| Crystal | Symmetry | System | Theory | Result |
|---|---|---|---|---|
| wurtzite MgTe | P63mc | (11-20) surface, 6.9 Å film | DFT-LDA | ionization potential 6.01 eV |
| PdNiSi | P31m | gallium-on-silicon substitution (next to 3 Ni and 6 Pd), 1 out of 9 | DFT-LDA | substitution energy 0.49 eV |
| Cu3Sn2Bi | P-3m1 | arsenic-on-tin substitution (site 1 of 2), doped with 8.33% arsenic | DFT (PBE) | density of states within about 0.4 eV of the Fermi level 0.413 states/eV per atom |
| GeSi3 | C2/m | - | PET-MAD-S 1.6 (machine-learned potential) | bulk modulus 83 GPa |